Computed values

orthorhombic Gd2 O5 Zr1 [Cmcm] by r2SCAN → heat of formation -3.70 eV per atom